Calculated properties

Calculations on CsVAs2O7 (C2, No. 5) (under biaxial strain of +1.5% in the (010) plane) with r2SCAN yield an a-axis lattice constant of 7.704 Å, a b of 8.470 Å, a lattice parameter c of 6.397 Å, a crystallographic density D_x of 3.546 g/cc, a ⟨d_NN⟩ of 1.848 Å and a minimum first-shell coordination distance d_min of V of 1.994 Å.